Simulation summary

rhombohedral SnCa3Se4 in R-3m, no. 166 by DFT-HSE06 -> calculated direct gap E_g^dir 2.06 eV, calculated SOC-corrected band gap 1.99 eV
NeW54 in P-4m2, no spin by DFT-r2SCAN -> ρ 18.89 g/cm3, energy of cohesion 7.61 eV atom⁻¹, density of states at the Fermi level 0.431 per eV per atom